DFT results

Within ωB97M-V/SMD//B3LYP-D4 with no outer waters, [TaO(C2H4NO2)(OH)2(H2O)]⁰(aq) (distorted octahedral, singlet, ligand bound by 1 amine N and 1 carboxyl O; ligand, in any protonation state: glycinate) is found to have a WBI(Ta–O_carboxyl) of 0.51, a Ta–ligand Wiberg bond order (amine N donor) of 0.37, a tantalum–oxo Wiberg bond order (WBO) of 1.74, a bond order between tantalum and coordinated OH⁻ from Wiberg analysis of 0.86 and a WBI(Ta–OH₂) of 0.20.

aqueous [Ta(C7H5O2)(OH)4(H2O)] (distorted octahedral, singlet, ligand bound by 1 carboxyl O; ligand, in any protonation state: benzoate) was studied in ωB97M-V/SMD//B3LYP-D4 with no outer waters, where its WBI(Ta–O_carboxyl) equals 0.50, its minimum tantalum–hydroxide Wiberg bond index equals 0.87, its highest WBI among the Ta–OH bonds equals 0.94 and its WBI(Ta–OH₂) equals 0.31.

[TaO(C2H4NO2)(OH)3]⁻ dissolved in water (distorted octahedral, singlet, ligand bound by 1 amine N and 1 carboxyl O; ligand, in any protonation state: glycinate) was studied in ωB97M-V/SMD//B3LYP-D4 with no outer waters, where its WBI(Ta–O_carboxyl) equals 0.32, its Ta–ligand Wiberg bond order (amine N donor) equals 0.33, its tantalum–oxo Wiberg bond order (WBO) equals 1.65, its minimum tantalum–hydroxide Wiberg bond index equals 0.73 and its highest WBI among the Ta–OH bonds equals 0.79.